Simulation summary

Calculations on an O vacancy in amorphous In-Ga-Zn oxide (In:Ga:Zn = 5:1:6) with DD-PBE0 (remark: a learned potential made the glass; may be too deep; leaves out levels buried in the valence band; some of its traps are shallow in r2SCAN, and may ionise in a larger cell) yield a SD over sites of the filled KS defect level, q = 0 of 0.42 eV. With DD-PBE0, we obtain for an O vacancy in amorphous In-Ga oxide (In:Ga = 2:1) (remark: a learned potential made the glass; may be too deep; leaves out levels buried in the valence band; some of its traps are shallow in r2SCAN, and may ionise in a larger cell) a SD over sites of the filled KS defect level, q = 0 of 0.43 eV. With HISS, we obtain for interstitial H in amorphous InGaZnO4 of low density (4.75 g/cm³) (remark: a learned potential made the glass; not checked against measurements; leaves out levels buried in the valence band; some of its traps are shallow in r2SCAN, and may ionise in a larger cell) a standard deviation over sites of the filled Kohn-Sham defect level (charge -1, as a hydroxyl beside two trapped electrons) of 0.52 eV. Calculations on substitutional hydrogen on an oxygen site, H_O, in amorphous indium gallium zinc oxide (In:Ga:Zn = 2:1:1) with DFT-r2SCAN (remark: a learned potential made the glass; not checked against measurements; leaves out levels buried in the valence band; some of its traps are shallow in r2SCAN, and may ionise in a larger cell) yield a SD over sites of the filled KS defect level, q = -1 of 0.28 eV.